Computed values

Compound, System, Method, Remark, Result
slab of Si(111) whose top-layer atoms are each capped with one H, "etch step (*Si)GeHF2 + HF(g) → *SiH + GeHF3(g) (HF breaking the last Ge-Si back bond), cell area 1.15 nm²", HSE06-D3(BJ)//r2SCAN+rVV10, r2SCAN+rVV10 missed its lab check on barriers, activation energy from the adsorbed state 2.05 eV; transition-state energy relative to the separated reactants 1.72 eV; activation energy of the reverse reaction starting from the adsorbed products 1.80 eV
a-SiO2 (4.1 OH/nm²), "reaction CF3C2H4SH → C3H4F3S* + H* (by S-H scission, opening one of the surface's Si-O bonds), surface cell area 1.45 nm²", optB88-vdW//r2SCAN+rVV10, r2SCAN+rVV10 missed its lab check on barriers; a lower path may exist; one patch of a glass that a learned potential made; the slab has a lower form, activation barrier from the adsorbed state 1.61 eV; transition-state energy relative to the separated reactants 0.66 eV